Calculated properties

When neutral antisite palladium on the iron sublattice (site 1 of 4) in Fe$_{15}$Pd (No. 221) (32-atom cell) is calculated with PBEsol, the DOS within ~0.4 eV of E$_F$ is 0.959 states/eV per atom, the spin polarisation of the electronic states near the Fermi level is 4.16 %, the total magnetization of the cell is 70.7 Bohr magnetons and the largest local spin magnetic moment μ$_{spin}$ is 2.512 Bohr magnetons.